Simulation summary

formula  symmetry  case  method  magnetic moment [μB/atom]
FeNiB$_2$  I-4m2, No. 119  -  PBE  0.3
NiCoO2  R-3m  on the lattice of PdCoO2  PBE  0.2